DFT results

When a parallel bilayer of Bi2Se3 midway between AbCaB CaBcA and AbCaB AbCaB stacking (sites labeled bottom to top, uppercase for anions and lowercase for cations) is calculated with DFT-LDA (remark: not checked against measurements), the energy relative to AbCaB CaBcA stacking is 67.43 meV per unit cell and the interlayer spacing between the facing atomic planes is 2.740 Å. When the gas-phase dissociative ionization e⁻ + YCp2H → YCp2⁺ + H + 2 e⁻ is calculated with PBE0-D3(BJ)//ωB97X-D3(BJ) (remark: not checked against measurements), the thermochemical threshold energy at 0 K is 7.76 eV. When the point defect Sc_{Hf} in zircon-type HfSiO₄ (charge +1, spin 1, about C1 symmetry, nucleus: Sc with 8 O at 2.05 to 2.77 Å, part of the defect, 2.29 Å from the atom with the most spin) is calculated with PBEsol on HSE06 geometries (remark: a lower, rearranged state exists), the net spin on the atom (in its Voronoi cell) is -0.006 electrons. We ran HSE on a vacant oxygen site near the boundary between (112̄0)-oriented ZnO and its amorphous Al₂O₃ overlayer (site in the amorphous Al₂O₃ film, 4.2 Å off interface 1, CN = 3 (Al)) (remark: one site in one model; one charge is only metastable; a lower structure may be missing; this method missed its lab check; includes rebonding) and found that its vertical level above valence band of ZnO (charge +1 to +2) is 1.82 eV, its relaxation energy after the vertical transition (charge +1 to +2) is 3.36 eV and its mass-weighted displacement ΔQ between the charge states (+2/+1) is 6.9 amu^½ Å. When the reaction Zn-O + H2O → Zn-OH + H-O of one molecule with one Zn-O bond in a-ZnSnO₃ (attack on Zn with 4 O ligands, at one bond of length 2 Å selected for a low TS, leaving O attached to 2 Zn and 1 Sn at 97° and 125° relative to the bond) is calculated with PBE0-D3(BJ) on r²SCAN+rVV10 geometries (remark: a learned potential made the glass), the calculated gap of the cell at Γ (before the molecule comes) is 3.16 eV, the calculated gap of the cell at Γ (with the molecule beside it, before it reacts) is 3.10 eV, the calculated gap of the cell at Γ (at the transition state) is 3.16 eV and the calculated gap of the cell at Γ (in the product) is 3.08 eV. When vacancy-mediated migration of Bi in cubic TiN in Fm3̄m, cubic (substitutional on the Ti site, paired with a Ti vacancy, chemical potentials limited by the elemental phases or spontaneous vacancy formation, competing compounds neglected) is calculated with r²SCAN (remark: this method missed its lab check; diffusion in real samples may be far faster), the activation energy of diffusion with equilibrium vacancies (Ti-rich) is 5.32 eV and the activation energy of diffusion with equilibrium vacancies (N-rich) is 3.11 eV. When the reaction Ni(acac)* → Ni* + acac* on Ni2Al3(10-11) (acac: acetylacetonate) is calculated with non-spin-polarized r²SCAN+rVV10//rev-vdW-DF2 (remark: the same calculation in rev-vdW-DF2 missed its lab check; these minima needn't be the lowest), the forward barrier from the local minimum just before the transition state is 0.341 eV and the reverse barrier from the local minimum just after the transition state is 0.035 eV. We ran RPBE on r²SCAN geometries on Ca on Pt's site in PtAl2 in Fm-3m (rich limits set by the pure elements or spontaneous vacancies, ignoring other compounds) (remark: not checked against measurements) and found that its solution energy (Pt-rich, Ca from bulk Ca) is 3.71 eV and its solution energy (Al-rich, Ca from bulk Ca) is 1.07 eV. We ran GGA-PBEsol on RP-structured Ca₄Zr₃O₁₀ ((001) epilayer, in-plane strain -2%, space group P21/c, Ruddlesden-Popper prototype axes a ≤ b, monodomain, strain clamped, T = 0 K) (remark: not checked against measurements; the Ruddlesden-Popper cell can't hold tilts that may lower it) and found that its lowest principal static permittivity is 24.7, its middle principal static permittivity is 29.4 and its highest principal static permittivity is 41.2. When orthorhombic Ni₂Si in Pnma, orthorhombic (Co₂Si structure with b < a < c, under uniaxial tensile stress in the [001] direction) is calculated with r²SCAN (remark: not checked against measurements), the engineering tensile strain at the peak stress is 18.8 %. We ran HSE on interstitial K in zinc-blende BP in F-43m (remark: a lower state may be missing; the carriers may be the host's own; a further charge may be stable; this method missed its lab check) and found that its highest stable charge is 1 e. When the point defect Mn_{Zr} in monoclinic ZrO₂ in P2₁/c, monoclinic (charge 0, spin 3/2, about C1 symmetry, nucleus: O with 1 Mn at 1.93 Å and 2 Zr at 2.18 to 2.21 Å, 1.93 Å from the atom with the most spin) is calculated with r²SCAN on HSE06 geometries, the quadrupole coupling eQVzz/h of ¹⁷O is -5.38 MHz and the net spin on the atom (in its Voronoi cell) is 0.015 electrons.